Simulation summary

Si–O bond-breaking reaction in the etching of SiO2 by aqueous HF2⁻ with NH4⁺, modeled by the Si(OSiH3)3-OSiH3 cluster, with 3 extra water molecules treated explicitly, 1 mol L⁻¹ preassembled etchant, via an associative pathway
functional: ωB97M-V/SMD//B3LYP-D4
remark: this method missed its lab check
Gibbs free energy of activation ΔG‡ at 25 °C for the greatest climb from the reactants or any previously reached minimum: 60.5 kJ/mol
log10 of the per-bond transition state theory rate in s⁻¹ at 25 °C with 1 M preformed etchant complex: 2.2

aqueous cleavage of the Ga-O bond of Ga(OH)2(H2O)-OZn(OH)(H2O)2 (a cluster model of an oxide of In, Ga, Zn or Sn, such as IGZO or ITO) by water, hydrolysis pathway, in pure water, 3 extra water molecules treated explicitly
functional: r2SCAN-D4/SMD//B3LYP-D4
remark: this method missed its lab check; the metal has fewer neighbors than in many solids, so may react far more easily than its film; the metal may hold too few waters; ωB97M-V's barriers on metals are below measured ones; forms with a further bridge, which can be much lower, were left out
Gibbs free energy of activation ΔG‡ at 25 °C for the greatest climb from the reactants or any previously reached minimum: 33.4 kJ/mol
base-10 logarithm of the per-bond Eyring rate (s⁻¹) in neat water at 25 °C: 6.9

the aqueous cleavage of the Ge-O bond of GeF3-OSi(OH)3 (a cluster model of a silicate of Ge) by HF with H3O⁺, 3 further explicit waters, etchant at 1 mol/L, its parts already together, an alternative to the lowest path found, associative path
functional: ωB97M-V/C-PCM//B3LYP-D4
remark: this method missed its lab check; rough, as a constrained structure stands in for a saddle
Gibbs free energy of activation ΔG‡ at 25 °C for the greatest climb from the reactants or any previously reached minimum: 38.8 kJ/mol

the aqueous oxidation of the Si-Si bond of SiH(OH)-Si on an edge of a ten-atom cage cut from silicon and capped with H, as on a (100) face (a cluster model of silicon) by H2SO5, 3 further explicit waters, etchant at 1 mol/L, its parts already together, a second alternative to the lowest path found, multistep oxidation
functional: ωB97M-V/C-PCM//B3LYP-D4
remark: this method missed its lab check
Gibbs free energy of activation ΔG‡ at 25 °C for the greatest climb from the reactants or any previously reached minimum: 114.8 kJ/mol

aqueous cleavage of the Sn-O bond of Sn(OH)3-OGa(OH)2(H2O) (a cluster model of an oxide of In, Ga, Zn or Sn, such as IGZO or ITO) by H2O2 (keeping its O-O bond), explicit solvation by 3 extra H2O, etchant conc. 1 M, alternate mechanism to the lowest found, via initial addition of the new ligand to the metal
functional: r2SCAN-D4/SMD//B3LYP-D4
remark: this method missed its lab check; the metal has fewer neighbors than in many solids, so may react far more easily than its film; the metal may hold too few waters; ωB97M-V's barriers on metals are below measured ones; forms with a further bridge, which can be much lower, were left out
Gibbs free energy of activation ΔG‡ at 25 °C for the greatest climb from the reactants or any previously reached minimum: 51.6 kJ/mol

the aqueous cleavage of the Si-C bond of Si(OH)3-CH3 (a cluster model of a low-k organosilicate) by F⁻, 1 further explicit water, etchant at 1 mol/L, associative path
functional: r2SCAN-D4/SMD//B3LYP-D4
remark: this method missed its lab check; B3LYP-D4 and ωB97M-V disagree, so the saddle may be misplaced; with so few waters the barrier may be far off
Gibbs free energy of activation ΔG‡ at 25 °C for the greatest climb from the reactants or any previously reached minimum: 130.3 kJ/mol
common logarithm of the transition-state theory (TST) rate per bond per second in 1 molar etchant at 25 °C: -10.0

F⁻ attack on Si(SiH3)3–H (molecular model of silicon) in water with rupture of the Si–H bond, 4 added explicit waters, c(etchant) = 1 mol/L, direct no-adduct path instead of the lowest path located
functional: ωB97M-V/C-PCM//B3LYP-D4
remark: this method missed its lab check
Gibbs free energy of activation ΔG‡ at 25 °C for the greatest climb from the reactants or any previously reached minimum: 139.9 kJ/mol

the aqueous oxidation of the Si-H bond of Si(NH2)3-H (a cluster model of hydrogen-rich nitride or polysilazane) by H2O2, 3 further explicit waters, etchant at 1 mol/L, multistep oxidation
functional: LC-ωPBE-D3(BJ)/SMD//B3LYP-D4
remark: this method missed its lab check; probably overstates the barrier, as another protonated group would leave first
Gibbs free energy of activation ΔG‡ at 25 °C for the greatest climb from the reactants or any previously reached minimum: 80.1 kJ/mol
common logarithm of the transition-state theory (TST) rate per bond per second in 1 molar etchant at 25 °C: -1.2

the aqueous cleavage of the Si-N bond of Si(NH2)3-NH2 (a cluster model of silicon nitride) by HF2⁻, 1 further explicit water, etchant at 1 mol/L, an alternative to the lowest path found, associative path
functional: LC-ωPBE-D3(BJ)/SMD//B3LYP-D4
remark: this method missed its lab check; with so few waters the barrier may be far off; ωB97M-V's Si-N barriers are far below those from measured etch rates
Gibbs free energy of activation ΔG‡ at 25 °C for the greatest climb from the reactants or any previously reached minimum: 61.5 kJ/mol

the aqueous cleavage of the Ta-O bond of TaO(OH)2-OTaO(OH)2 (a cluster model of Ta2O5) by water, 2 further explicit waters, in pure water, hydrolysis
functional: ωB97M-V/C-PCM//B3LYP-D4
remark: this method missed its lab check; rough, as its top isn't a saddle; the metal has fewer neighbors than in many solids, so may react far more easily than its film; the metal may hold too few waters; ωB97M-V's barriers on metals are below measured ones; forms with a further bridge, which can be much lower, were left out
Gibbs free energy of activation ΔG‡ at 25 °C for the greatest climb from the reactants or any previously reached minimum: 72.0 kJ/mol
base-10 logarithm of the per-bond Eyring rate (s⁻¹) in neat water at 25 °C: 0.2

oxidation of the Si–Ge bond in SiGe (modeled as a SiH3-GeH3 cluster) by H2O2 together with F⁻ in aqueous solution, nonconcerted oxidation, 3 additional explicit H₂O, 1 M preformed etchant complex
functional: ωB97M-V/SMD//B3LYP-D4
remark: this method missed its lab check; ωB97M-V's barriers for Ge and SiGe are far above those from measured etch rates
Gibbs free energy of activation ΔG‡ at 25 °C for the greatest climb from the reactants or any previously reached minimum: 103.0 kJ/mol
log10 of the per-bond transition state theory rate in s⁻¹ at 25 °C with 1 M preformed etchant complex: -5.3

HF/H3PO4 cleavage of the Si-O bond in Si(OH)F2-OH in water, with 3 extra water molecules treated explicitly, 1 mol L⁻¹ preassembled etchant, via an associative pathway
functional: ωB97M-V/SMD//B3LYP-D4
remark: this method missed its lab check
Gibbs free energy of activation ΔG‡ at 25 °C for the greatest climb from the reactants or any previously reached minimum: 32.6 kJ/mol
log10 of the per-bond transition state theory rate in s⁻¹ at 25 °C with 1 M preformed etchant complex: 7.1

the aqueous cleavage of the Si-N bond of SiF2-NH in the ring SiF2NH(SiH2NH)3 (a cluster model of silicon nitride) by HF, 3 further explicit waters, etchant at 1 mol/L, an alternative to the lowest path found, associative path
functional: LC-ωPBE-D3(BJ)/SMD//B3LYP-D4
remark: this method missed its lab check; ωB97M-V's Si-N barriers are far below those from measured etch rates
Gibbs free energy of activation ΔG‡ at 25 °C for the greatest climb from the reactants or any previously reached minimum: 39.5 kJ/mol

Si–C bond scission by water in the low-k SiOCH cluster model Si(OH)3–CH3 under aqueous conditions, 2 further explicit waters, in pure water, an alternative to the lowest path found, dissociative path
functional: ωB97M-V/SMD//B3LYP-D4
remark: this method missed its lab check; rough, as a constrained structure stands in for a saddle
Gibbs free energy of activation ΔG‡ at 25 °C for the greatest climb from the reactants or any previously reached minimum: 218.3 kJ/mol

aqueous cleavage of the Si-P bond of SiH2(OH)-PH2 (a cluster model of phosphorus-doped silicon) by HF with H3O⁺, direct reaction with 1 molar preassociated etchant, no adduct formed, 3 added explicit waters, not the lowest path identified
functional: DLPNO-CCSD(T)/CBS//B3LYP-D4 plus ωB97M-V/SMD solvation
remark: this method missed its lab check; rough, as a constrained structure stands in for a saddle
Gibbs free energy of activation ΔG‡ at 25 °C for the greatest climb from the reactants or any previously reached minimum: 78.6 kJ/mol

aqueous cleavage of the Si-Si bond of Si(OH)3-SiH2BH3⁻ (a cluster model of boron-doped silicon) by water, extra explicit H2O: 3, medium: pure water, mechanism: direct with no adduct, not the lowest path found
functional: PBE0-D3(BJ)/SMD//B3LYP-D4
remark: this method missed its lab check
Gibbs free energy of activation ΔG‡ at 25 °C for the greatest climb from the reactants or any previously reached minimum: 156.7 kJ/mol

the aqueous cleavage of the Si-As bond of SiH2(OH)-AsH2 (a cluster model of arsenic-doped silicon) by HF with H3O⁺, 3 further explicit waters, etchant at 1 mol/L, its parts already together, associative path
functional: ωB97M-V/SMD//B3LYP-D4
remark: this method missed its lab check
Gibbs free energy of activation ΔG‡ at 25 °C for the greatest climb from the reactants or any previously reached minimum: 53.1 kJ/mol
log10 of the per-bond transition state theory rate in s⁻¹ at 25 °C with 1 M preformed etchant complex: 3.5

aqueous cleavage of the Si-F bond of Si(SiH3)3-F (a cluster model of silicon after a halogen's etch) by HO2⁻ (keeping its O-O bond), 1 M etchant, 3 more waters treated explicitly, associative channel, distinct from the lowest-lying path found
functional: LC-ωPBE-D3(BJ)/SMD//B3LYP-D4
remark: this method missed its lab check; rough, as a constrained structure stands in for a saddle
Gibbs free energy of activation ΔG‡ at 25 °C for the greatest climb from the reactants or any previously reached minimum: 37.6 kJ/mol

aqueous cleavage of the Si-O bond of Si(OH)2-O in the ring Si(OH)2O(SiH2O)4 (a cluster model of SiO2) by HF2⁻ with NH4⁺, with 3 extra water molecules treated explicitly, 1 mol L⁻¹ preassembled etchant, via an associative pathway
functional: ωB97M-V/SMD//B3LYP-D4
remark: this method missed its lab check
Gibbs free energy of activation ΔG‡ at 25 °C for the greatest climb from the reactants or any previously reached minimum: 39.9 kJ/mol
log10 of the per-bond transition state theory rate in s⁻¹ at 25 °C with 1 M preformed etchant complex: 5.8

the aqueous cleavage of the Si-N bond of Si(OH)F2-NHSiH3 (a cluster model of silicon nitride) by HF with H3PO4, 3 further explicit waters, etchant at 1 mol/L, its parts already together, associative path
functional: ωB97M-V/SMD//B3LYP-D4
remark: this method missed its lab check; ωB97M-V's Si-N barriers are far below those from measured etch rates
Gibbs free energy of activation ΔG‡ at 25 °C for the greatest climb from the reactants or any previously reached minimum: 39.8 kJ/mol
log10 of the per-bond transition state theory rate in s⁻¹ at 25 °C with 1 M preformed etchant complex: 5.8

Si–N bond-breaking reaction in the etching of SiCN by aqueous OH⁻ with N(CH3)4⁺, modeled by the Si(CH3)2(NH2)-NHSiH3 cluster, with 3 extra water molecules treated explicitly, 1 mol L⁻¹ preassembled etchant, via an associative pathway
functional: r2SCAN-D4/SMD//B3LYP-D4
remark: this method missed its lab check; ωB97M-V's Si-N barriers are far below those from measured etch rates
Gibbs free energy of activation ΔG‡ at 25 °C for the greatest climb from the reactants or any previously reached minimum: 74.0 kJ/mol
log10 of the per-bond transition state theory rate in s⁻¹ at 25 °C with 1 M preformed etchant complex: -0.2

aqueous-phase reaction Si(CH2CH2CF3)(OH)2-OSiH3 + HF + H3O⁺ breaking the Si-O bond (cluster model of a low-k film or silane monolayer), 3 additional explicit water molecules, 1 M preassociated etchant, alternative associative pathway, not the lowest path found
functional: r2SCAN-D4/SMD//B3LYP-D4
remark: this method missed its lab check
Gibbs free energy of activation ΔG‡ at 25 °C for the greatest climb from the reactants or any previously reached minimum: 66.7 kJ/mol

the aqueous cleavage of the Si-N bond of SiF2-NH in the ring SiF2NH(SiH2NH)3 (a cluster model of silicon nitride) by OH⁻, 3 further explicit waters, etchant at 1 mol/L, associative path
functional: PBE0-D3(BJ)/SMD//B3LYP-D4
remark: this method missed its lab check; ωB97M-V's Si-N barriers are far below those from measured etch rates
Gibbs free energy of activation ΔG‡ at 25 °C for the greatest climb from the reactants or any previously reached minimum: 54.6 kJ/mol
common logarithm of the transition-state theory (TST) rate per bond per second in 1 molar etchant at 25 °C: 3.2

Ge wet-etch step modeled by Ge-Ge cleavage of the Ge(OH)2F-GeH3 cluster with F⁻(aq), 1 M etchant, 3 more waters treated explicitly, associative channel, distinct from the lowest-lying path found
functional: ωB97M-V/C-PCM//B3LYP-D4
remark: this method missed its lab check; ωB97M-V's barriers for Ge and SiGe are far above those from measured etch rates
Gibbs free energy of activation ΔG‡ at 25 °C for the greatest climb from the reactants or any previously reached minimum: 127.2 kJ/mol

the aqueous cleavage of the Si-H bond of SiH3-H by HF with H3O⁺, 3 further explicit waters, etchant at 1 mol/L, its parts already together, direct path with no adduct
functional: ωB97M-V/SMD//B3LYP-D4
remark: this method missed its lab check
Gibbs free energy of activation ΔG‡ at 25 °C for the greatest climb from the reactants or any previously reached minimum: 96.2 kJ/mol
log10 of the per-bond transition state theory rate in s⁻¹ at 25 °C with 1 M preformed etchant complex: -4.1

reaction in which HO2⁻ in water oxidizes the silicon–silicon bond of the Si model cluster SiF3-SiH(SiH3)2, 3 additional explicit water molecules, 1 M etchant, stepwise oxidation
functional: ωB97M-V/SMD//B3LYP-D4
remark: this method missed its lab check; another path, with a much lower barrier, may be taken instead
Gibbs free energy of activation ΔG‡ at 25 °C for the greatest climb from the reactants or any previously reached minimum: 43.9 kJ/mol
common logarithm of the transition-state theory (TST) rate per bond per second in 1 molar etchant at 25 °C: 5.1

Zr-O bond cleavage in Zr(OH)3-OZr(OH)3 by (COOH)2(aq), with Zr(OH)3-OZr(OH)3 as a model cluster for ZrO2, 3 additional explicit H₂O, etchant at 1 mol L⁻¹, path starting with binding of the new group at the metal center
functional: r2SCAN-D4/SMD//B3LYP-D4
remark: this method missed its lab check; the metal has fewer neighbors than in many solids, so may react far more easily than its film; the metal may hold too few waters; ωB97M-V's barriers on metals are below measured ones; forms with a further bridge, which can be much lower, were left out
overall free-energy barrier ΔG‡ (25 °C, largest climb from the reactants or any earlier minimum, even an off-pathway one): 47.3 kJ/mol
common logarithm of the transition-state theory (TST) rate per bond per second in 1 molar etchant at 25 °C: 4.5

ring opening of SiH2(SiH2)5 at the SiH2-SiH2 Si-Si bond by aqueous F⁻, a cluster model of amorphous silicon, with 3 extra explicit water molecules and 1 M etchant, via an associative route
functional: r2SCAN-D4/SMD//B3LYP-D4
remark: this method missed its lab check
Gibbs free energy of activation ΔG‡ at 25 °C for the greatest climb from the reactants or any previously reached minimum: 96.4 kJ/mol
common logarithm of the transition-state theory (TST) rate per bond per second in 1 molar etchant at 25 °C: -4.1

Si–O bond cleavage in the low-k organosilicate cluster model Si(OSiH3)(CH3)2–OSiH3 by two HF molecules in aqueous solution, 3 additional explicit water molecules, 1 M preassociated etchant, direct pathway without adduct formation
functional: r2SCAN-D4/SMD//B3LYP-D4
remark: this method missed its lab check
Gibbs free energy of activation ΔG‡ at 25 °C for the greatest climb from the reactants or any previously reached minimum: 70.9 kJ/mol
log10 of the per-bond transition state theory rate in s⁻¹ at 25 °C with 1 M preformed etchant complex: 0.4

H2O2-induced Ti–N bond breaking without O–O dissociation at an oxidized titanium nitride surface in water (cluster model: TiF3-NHTi(OH)3), 3 additional explicit H₂O, etchant at 1 mol L⁻¹, path starting with binding of the new group at the metal center
functional: LC-ωPBE-D3(BJ)/SMD//B3LYP-D4
remark: this method missed its lab check; the metal has fewer neighbors than in many solids, so may react far more easily than its film; the metal may hold too few waters; ωB97M-V's barriers on metals are below measured ones; forms with a further bridge, which can be much lower, were left out
Gibbs free energy of activation ΔG‡ at 25 °C for the greatest climb from the reactants or any previously reached minimum: 26.2 kJ/mol
common logarithm of the transition-state theory (TST) rate per bond per second in 1 molar etchant at 25 °C: 8.2

oxidation of the Ge–H bond in the SiGe cluster model Ge(SiH3)(OH)2–H by H2O2 in aqueous solution, 3 additional explicit water molecules, 1 M etchant, stepwise oxidation
functional: ωB97M-V/SMD//B3LYP-D4
remark: this method missed its lab check; ωB97M-V's barriers for Ge and SiGe are far above those from measured etch rates
Gibbs free energy of activation ΔG‡ at 25 °C for the greatest climb from the reactants or any previously reached minimum: 148.6 kJ/mol
common logarithm of the transition-state theory (TST) rate per bond per second in 1 molar etchant at 25 °C: -13.2
base-10 logarithm of the second-order rate constant per bond in L/(mol·s) from the Eyring equation at 25 °C and infinite dilution: -13.2

H3PO4 attack on the Si-O bond of the Si(OH)3-OAl(OH)3⁻ cluster, a model of Al silicate, in water, 1 M etchant, 3 more waters treated explicitly, associative channel, distinct from the lowest-lying path found
functional: PBE0-D3(BJ)/SMD//B3LYP-D4
remark: this method missed its lab check; the metal has fewer neighbors than in many solids, so may react far more easily than its film; the metal may hold too few waters; forms with a further bridge, which can be much lower, were left out
Gibbs free energy of activation ΔG‡ at 25 °C for the greatest climb from the reactants or any previously reached minimum: 80.1 kJ/mol